Simulation summary

DFT-PBEsol predicts that In substituting for Ga (site 2 of 2) in MnGa2S2Se2 (space group P1) (1 in 10) has a net spin moment of the cell of 25 μB and a largest spin moment on one atom of 4.116 μB.

SevenNet-0 (machine-learned potential) gives orthorhombic BaSr2RhO5 (space group Immm, #71) a lowest optical phonon at the zone centre (negative if imaginary) of 52.48 cm⁻¹.

HSEsol gives a neutral Sr vacancy in a sheet of SrGe2As2 (35-atom cell) an ionization potential of 4.98 eV.

DFT (LDA) predicts that Hf2Sb (space group I4/mmm) has a calculated band gap of 0.00 eV.